Formula; Symmetry; System; Functional; Remark; Result
cubic Pt; #225; O bound to a monovacancy, vacancies in equilibrium, under 1 bar each of H2O and H2, if no compound forms; RPBE on rescaled r2SCAN geometries; "not checked against measurements; run without spin, though r2SCAN would give the crystal moments"; "log10 of the equilibrium concentration of dissolved O in atoms per host atom at 100 °C -49.2; log10 of the equilibrium concentration of dissolved O in atoms per host atom at 400 °C -27.8; log10 of the equilibrium concentration of dissolved O in atoms per host atom at 800 °C -17.8"
cubic Co; #225; oxygen interstitial defect, ferromagnetic, under 1 bar of O2, if no compound forms; PBEsol on rescaled RPBE geometries; "the same calculation in RPBE missed its lab check on heats of solution; beyond the dilute limit, so only a formal value"; "log10 of the equilibrium concentration of dissolved O in atoms per host atom at 100 °C 0.9; log10 of the equilibrium concentration of dissolved O in atoms per host atom at 400 °C -1.6"
tetragonal AlTiN₂; #141; oxygen interstitial defect, O takes a site of N and pushes that atom out, under 1 bar each of H2O and H2, if no compound forms; RPBE on rescaled r2SCAN geometries; not checked against measurements; "log10 of the equilibrium concentration of dissolved O in atoms per host atom at 100 °C -42.5; log10 of the equilibrium concentration of dissolved O in atoms per host atom at 400 °C -24.5; log10 of the equilibrium concentration of dissolved O in atoms per host atom at 800 °C -16.0"